Computed values

formula, symmetry, system, method, remark, result, observed
La2CF2, P-3m1, -, PET-MAD-S 1.6 (machine-learned potential), -, bulk elastic modulus 93 GPa, -
NaLaIn2I6, #146, -, evGW@r2SCAN, -, calculated minimum direct band gap 5.080 eV, -
Mg2SeTe, I-42d, -1.5% biaxial strain in the (100) plane, PET-OMat-S (machine-learned potential), -, mean κ_lat (T = 300 K) 8.446 W/(m K); in-plane (⊥ c) lattice thermal conductivity at room temperature 8.701 W/(m K); c-axis lattice thermal conductivity at room temperature 7.936 W/(m K); average lattice thermal conductivity of the isotopically pure crystal at room temperature 8.737 W/(m K), -
HfRu3B, #221, -, AM05, -, calculated electronic band gap 0.00 eV, -
GaSb2BAs4, #156, on the lattice of GaAl2BAs4, hybrid DFT (HSE06), -, calculated electronic band gap 0.00 eV, -
RuRh3Al4, #123, -, DFT (r2SCAN), -, density of states N(E) averaged over approximately EF ± 0.2 eV 0.208 states/eV per atom, -
W3VSe4Te4, #25, -, r2SCAN+rVV10, -, lowest optical phonon frequency at Γ (imaginary shown as negative) 20.83 cm^-1, -
anatase titanium dioxide, -, +0.75% uniaxial strain along [100], DFT (PBEsol), -, static relative permittivity 54.1, "unstrained TiO2 (anatase, I41/amd): static permittivity 30"
Y2C3N6, #12, -, SCAN, doubtful: it includes the strain energy of another functional's geometry, ΔEf -1.01 eV per atom, -
Mg2ZrCu4Ge, P4/mmm, -, OFR2, -, volume per atom 15.1 Å^3/atom, -
Li3RhO4, #65, -, DFT (PBEsol), -, volume per atom 8.7 Å^3/atom, -
Tl3BiSe4, #139, -, OFR2, -, volume per atom 27.4 Å^3/atom, -
SnHfO3, #160, started as R3c, DFT (PBEsol), -, "orientationally averaged electronic relative permittivity εr,∞ 5.823; polarization-averaged long-wavelength refractive index 2.413; optical birefringence (extraordinary minus ordinary) -0.086", -
CuNiSn, P4/nmm, -, hybrid DFT (HSE06), doubtful: it includes the strain energy of another functional's geometry, ΔEf -0.08 eV per atom, -
La3ScSe4O4, #5, -, DFT (PBEsol), -, volume per atom 19.0 Å^3/atom, -
AuCuGa2O4, #187, -, DFT (r2SCAN), -, volume per atom 11.5 Å^3/atom, -